Calculations on TiZrMo2Si2 (space group No. 107) (on the lattice of TiZrTa2Si2) with r2SCAN+SOC yield a density of states within about 0.2 eV of the Fermi energy of 0.561 states/eV per atom.
Calculations on BaN6 (space group No. 11) with SCAN+rVV10 yield a theoretical E_gap of 4.2 eV.
Calculations on BePbS2 (space group C2/m) with DFT-r2SCAN (remark: doubtful: it relaxed to a cell whose proportions differ from the given one's by over 8%) yield a hole eff. mass (directional harmonic avg.) of 0.508 m0.
With DFT-HSE06, we obtain for hcp In (space group P63/mmc) a density of states within about 0.4 eV of the Fermi energy of 0.428 states/eV per atom and a highest Γ-point phonon frequency of the simulation cell of 110.0 cm-1.
With r2SCAN+D3(BJ), we obtain for YTeBr (space group No. 59) (+1% biaxial strain in the (001) plane) a strain energy of 1.901 meV per atom and an average in-plane stress (σ_xx + σ_yy)/2 (tensile > 0) of 0.862 GPa.
With Hartree-Fock, we obtain for α-oxygen (O) (at 4.5 GPa) a highest spin magnetic moment among all atomic sites of 0.729 μB.
With DFT-r2SCAN, we obtain for AgSn2Te3 (space group No. 71) (+3% uniaxial strain along [010]) a lowest q = 0 optical phonon frequency ν_opt (minus sign if imaginary) of -41.25 cm-1.
Calculations on Mg3ZnSe4 (space group R-3m) with revPBE0+SOC yield a theoretical E_gap of 2.5 eV.